First-principles data

We ran r2SCAN on ZrNi2B2 (I4/mmm) and found that its reflectivity at 450 nm is 46 %, its reflectivity at 550 nm is 54 %, its reflectivity at 633 nm is 60 % and its reflectivity at 650 nm is 61 %. We ran r2SCAN on Sc₂RuAg (#225) and found that its reflectivity at 450 nm is 46 %, its reflectivity at 550 nm is 46 %, its reflectivity at 633 nm is 51 % and its reflectivity at 650 nm is 52 %.